Computed values

| crystal | symmetry | case | method | remark | result |
|---|---|---|---|---|---|
| BrClTl$_2$ | P4/mmm | - | WC | without LO-TO splitting | highest phonon wavenumber at q = 0 (without LO–TO splitting) 142 cm^-1 |
| HgMgNaNd | F$\bar{4}$3m | under uniaxial strain of +2% in the [001] direction | DFT (PBEsol) | not the ground state | average volume per atom 26.2 Å³ per atom |
| Br$_3$Cl$_3$Na$_2$Te | R3m | - | PET-OMAD-S+D3(BJ) (machine-learned potential) | - | average volume per atom 28.8 Å³ per atom |
| AlMo$_4$Se$_8$ | R3m | - | PET-OMat-S (machine-learned potential) | doubtful | average volume per atom 20.8 Å³ per atom |
| Al$_2$B$_3$GaN$_6$ | P3m1 | - | r2SCAN+rVV10 | - | lattice parameter a 2.797 Å; lattice parameter c 14.51 Å; ρ$_{calc}$ 4.057 g/cm³; average distance from each atom to its closest neighbor 1.720 Å; smallest first-neighbour distance of nitrogen 1.581 Å; largest N–ligand distance in the first coordination shell 1.953 Å |
| Co$_5$Pd | R32 | - | BLYP | - | density of states within about 0.2 eV of the Fermi energy 0.881 states/eV per atom; spin polarization near the Fermi level -68.57 %; largest single-site spin moment (m$_{max}$) 1.667 μB |
| HfN$_3$NbZr | Imm2 | under uniaxial strain of -2% in the [100] direction | LAK | - | density of states within about 0.2 eV of the Fermi energy 0.308 states/eV per atom |
| Cu$_8$O$_2$SSe | F$\bar{4}$3m | -2% isotropic strain within the (001) plane | DFT (PBEsol) | - | harmonic mean of the directional hole effective masses 0.387 m0; strain-induced change in total energy 0.849 meV atom⁻¹; average in-plane stress (tensile positive) -0.362 GPa |
| O$_4$TiW | Cmmm | [100]–[010] shear strain: +1.12% | PET-OMat-S (machine-learned potential) | doubtful: it relaxed to a cell whose proportions differ from the given one's by over 8% | strain-induced change in total energy 0.182 meV atom⁻¹; shearing stress 0.451 GPa |
| AlCoSbZr$_6$ | P$\bar{6}$2m | - | DFT (PBE) | doubtful: it includes the strain energy of another functional's geometry | ΔE vs. P$\bar{6}$ order -5.789 meV atom⁻¹ |
| Pt$_2$S$_2$Se$_4$Ti | - | 2D form, ε$_{xx}$ = +2%, other strain components zero, x ∥ shortest lattice vector | DFT (PBEsol) | doubtful | valence band maximum below the vacuum level 5.60 eV |
| BaO$_6$SnSrZr | P4$_2$/m | - | rigid-ion Morse (force field) | doubtful | softest optical mode frequency at q = 0 (negative if unstable) 51.60 cm^-1 |
| MoSSeTe$_2$W | Pmn2$_1$ | +1.2% isotropic strain within the (010) plane | PBE+D3(BJ) | - | largest Mo–ligand distance in the first coordination shell 2.726 Å; lattice strain Δd/d$_0$ of the (010) planes -0.543 % |
| CrFeB8 | P2/m | +3% uniaxial strain along [100], other dimensions held | DFT (PBE) | - | calculated E$_{gap}$ 0.00 eV |
| CoH$_3$Sn | Cmcm | - | r2SCAN+rVV10 | - | density of states within about 0.2 eV of the Fermi energy 0.372 states/eV per atom |
| Mo2SSe3 | - | sheet, +2.25% biaxial strain in its plane | CHGNet 0.3.0 (machine-learned potential) | - | softest optical mode frequency at q = 0 (negative if unstable) 93.87 cm^-1 |
| Mn$_4$O$_9$Sb$_2$ | Pbam | - | PBE+U | - | net spin moment 1.07 μB/atom |
| nickel indium sulfide thiospinel | - | - | r2SCAN meta-GGA | - | density of states within about 0.4 eV of the Fermi energy 0.397 states/eV per atom; spin polarization near the Fermi level -76.33 %; largest single-site spin moment (m$_{max}$) 1.235 μB |
| Ag$_3$AuIn$_2$ | P$\bar{6}$m2 | at p = 2 GPa | DFT (PBE) | - | calculated E$_{gap}$ 0.00 eV |
| Cl$_6$CrK$_3$Na | R$\bar{3}$m | - | DFT-LDA | - | net spin moment 0.36 μB/atom |
| SiSb2 | Pa-3 | - | DFT (PBEsol) | - | density of states within about 0.4 eV of the Fermi energy 0.412 states/eV per atom |
| PbSi | F$\bar{4}$3m | - | DFT (PBE) | without LO-TO splitting | highest phonon wavenumber at q = 0 (without LO–TO splitting) 271 cm^-1 |
| LaLuRu$_6$Si$_4$ | P6/mmm | at p = 3 GPa | DFT (PBEsol) | - | density of states within about 0.4 eV of the Fermi energy 0.794 states/eV per atom |
| LiFePO4 | Pnma | +1.5% uniaxial strain along [100], other dimensions held | BLYP | not the ground state | calculated E$_{gap}$ 0.22 eV |